First-principles data

## CaHgSn [P63mc]
DFT-r2SCAN results
calculated energy band gap: 0.00 eV

## Hg₃HfSe₂F₆ [No. 164]
r2SCAN+D4 results
magnetization M: 0.00 μ_B/atom

## LaBiO2Te [Cmcm]
r2SCAN+rVV10 results
formation energy from the elements: -2.18 eV/atom

## CaMgNi₂N₂ [No. 115]
DFT-r2SCAN results
theoretical density: 4.38 g/cm^3
decomposition energy ΔEd (compound minus competing phases): 37 meV per atom
cohesive energy: 4.38 eV/atom
density of states at the Fermi energy: 0.29 per eV per atom